compound & system & theory & remark & result \\
\hline
freestanding HfO$_{2}$ membrane with (100) faces and 6 cation layers, derived from the polar oIII polymorph (Pca2_1) & unpassivated surfaces, 2×1 lateral cell, c as the polar axis & r²SCAN+rVV10 & not checked against measurements & cation sublattice layer spacing L1–L2 (L1 at the surface, both faces averaged) 2.649 Å; cation sublattice layer spacing L2–L3 (L1 at the surface, both faces averaged) 2.638 Å; cation sublattice layer spacing L3–L4 (L1 at the surface, both faces averaged) 2.629 Å \\
unsupported (211) nanosheet comprising 5 cationic layers of antipolar Pbca-ZrO$_{2}$ & +1.5% biaxially strained bare slab, indexed to a 10.1 × 5.3 × 5.1 Å cell & r²SCAN+rVV10 & not checked against measurements & cation sublattice layer spacing L1–L2 (L1 at the surface, both faces averaged) 2.930 Å; cation sublattice layer spacing L2–L3 (L1 at the surface, both faces averaged) 2.926 Å \\